Within PBEsol, Pb2CdSSe2 [Cmc21] (remark: doubtful) is found to have a direction-averaged optical dielectric constant of 14.98 and a zero-frequency electronic refractive index (directional average) of 3.870.
Within PBEsol, ordered Cs1.5K0.5PtH2 [P-4m2] is found to have a direction-averaged optical dielectric constant of 3.666, a zero-frequency electronic refractive index (directional average) of 1.915 and a frequency of the lowest Γ-point optical mode (negative values denote imaginary frequencies) of 10.43 cm^-1.
Within PBEsol, RhZrP [F-43m] is found to have a direction-averaged optical dielectric constant of 15.94, a zero-frequency electronic refractive index (directional average) of 3.992 and a signed birefringence (nε − nω) of 0.000.
Within LDA, Al2CF2 [P-3m1] (remark: doubtful) is found to have a direction-averaged optical dielectric constant of 3.730 and a zero-frequency electronic refractive index (directional average) of 1.931.
Within PBEsol, Li2InAlSeS3 [P1] is found to have a direction-averaged optical dielectric constant of 5.008 and a zero-frequency electronic refractive index (directional average) of 2.238.
Within SOGGA, AlKSeTe [I212121] (using the AgAlSeTe cell parameters) is found to have a direction-averaged optical dielectric constant of 5.430 and a zero-frequency electronic refractive index (directional average) of 2.330.
ordered Cd0.5Mg0.5S0.75Se0.25 [Pmm2] was studied in LDA, where its direction-averaged optical dielectric constant equals 5.395 and its zero-frequency electronic refractive index (directional average) equals 2.323.
Ca3Na3P2Sb [P-62m] was studied in r2SCAN (remark: doubtful), where its direction-averaged optical dielectric constant equals 7.525 and its zero-frequency electronic refractive index (directional average) equals 2.743.
Within r2SCAN+D3(BJ)-ATM, ScGaZnO4 [R3m] is found to have a direction-averaged optical dielectric constant of 4.040, a zero-frequency electronic refractive index (directional average) of 2.010 and a signed birefringence (nε − nω) of -0.030.
TaCsOBr3Cl [P1] was studied in r2SCAN, where its direction-averaged optical dielectric constant equals 3.554 and its zero-frequency electronic refractive index (directional average) equals 1.885.
ordered Rb0.75K0.25NaS [I4mm] was studied in PBEsol, where its direction-averaged optical dielectric constant equals 3.659, its zero-frequency electronic refractive index (directional average) equals 1.913 and its signed birefringence (nε − nω) equals 0.008.
Sr3AsIBr2 [P4/mmm] was studied in LDA (remark: doubtful), where its direction-averaged optical dielectric constant equals 5.305 and its zero-frequency electronic refractive index (directional average) equals 2.303.
Cd3BeO4 [I-42m] was studied in r2SCAN (remark: doubtful), where its direction-averaged optical dielectric constant equals 5.163 and its zero-frequency electronic refractive index (directional average) equals 2.272.
Sn2TiSr3O9 [P-3m1] was studied in r2SCAN, where its direction-averaged optical dielectric constant equals 4.280, its zero-frequency electronic refractive index (directional average) equals 2.069 and its signed birefringence (nε − nω) equals -0.011.
GaAlSSe2 [Cc] was studied in r2SCAN, where its direction-averaged optical dielectric constant equals 4.724 and its zero-frequency electronic refractive index (directional average) equals 2.174.
Within PBEsol, Ti2Hf2N4SO [Amm2] (remark: doubtful) is found to have a direction-averaged optical dielectric constant of 8.299 and a zero-frequency electronic refractive index (directional average) of 2.881.